{"compound": "Gd2W2O7", "space_group": "I4_1/a, #88", "method": "hybrid DFT (HSE06)", "maximum absolute site-projected moment within Gd spheres [μ_B]": 6.87, "maximum absolute site-projected moment within W spheres [μ_B]": 0.95}